First-principles data

| compound | symmetry | system | method | maximum site-projected spin moment [μ_B] |
|---|---|---|---|---|
| CoLaO6Po(11-20) | P312 | 5.2 Å thick film | optPBE-vdW | 1.152 |